Computed values

| Crystal | Case | Functional | Remark | Result |
|---|---|---|---|---|
| the reaction Ru(EtCp)(dmpd)* + O* → Ru(dmpd)* + cyclo[C(CH2CH3)(O)CHCHCHCH]* on Ru(10-15) precovered with 5.9 O per nm² | 1.69 nm² cell, dmpd: 2,4-dimethylpentadienyl | harmonic transition-state theory on RPBE//rev-vdW-DF2 | the layer rearranges into a higher form than its reference, and a lower one may exist; the barrier may be far too high, as the path may not begin at the reactant's lowest pose; the search may have missed a lower arrangement of the layer; the barrier may be too low, as DFT didn't follow the whole path; DFT didn't follow the whole path; the saddle is mainly another motion than the bond's breaking; may be too fast, as any rise to the separated fragments isn't counted | log10 of the forward rate constant in s⁻¹ (200 °C, per site at unit coverages) -31.0; log10 of the forward rate constant in s⁻¹ (300 °C, per site at unit coverages) -23.4; log10 of the forward rate constant in s⁻¹ (400 °C, per site at unit coverages) -18.1 |
| reaction Rh(CH2CHCHCH2)(Cp)* → Rh(CH2CHCHCH2)* + (Cp)* on Rh(211) precovered with 7.9 NH per nm² | slab area 1.78 × 10⁻¹⁴ cm² per cell | harmonic transition-state theory on r²SCAN+rVV10//rev-vdW-DF2 | the same calculation in rev-vdW-DF2 missed its lab check on clean surfaces' barriers; the slab's lower magnetic state isn't used; may be too fast, as any rise to the separated fragments isn't counted | log10 of the forward rate constant in s⁻¹ (200 °C) 12.3; log10 of the forward rate constant in s⁻¹ (300 °C) 12.2; log10 of the forward rate constant in s⁻¹ (400 °C) 12.2; log10 of the reaction probability per collision from the gas (300 °C, if the layer doesn't block it) 0.0 |
| Ir(acac)(CO)2_ad → Ir(CH3C(O)CC(CH3)O)(CO)2_ad + H_ad on iridium (111) bearing 7.4 preadsorbed O per nm² | 1.61 nm² cell, acac: acetylacetonate | harmonic transition-state theory on RPBE//rev-vdW-DF2 | the barrier may be far too high, as the path may not begin at the reactant's lowest pose; may be too fast, as any rise to the separated fragments isn't counted; the reactant is unbound in this method, so this means little | log10 of the forward rate constant in s⁻¹ (200 °C) -9.7; log10 of the forward rate constant in s⁻¹ (300 °C) -5.8; log10 of the forward rate constant in s⁻¹ (400 °C) -3.1 |
| the reaction H2O* → OH* + H* on Mo(110) precovered with 1.1 PhMe per nm² | 1.75 nm² cell | harmonic transition-state theory on r²SCAN+rVV10//rev-vdW-DF2 | the same calculation in rev-vdW-DF2 missed its lab check on clean surfaces' barriers | log10 of the forward rate constant in s⁻¹ (200 °C) 9.9; log10 of the forward rate constant in s⁻¹ (300 °C) 10.3; log10 of the forward rate constant in s⁻¹ (400 °C) 10.6; log10 of the backward rate constant in s⁻¹ (300 °C, per site at unit coverages) -3.3 |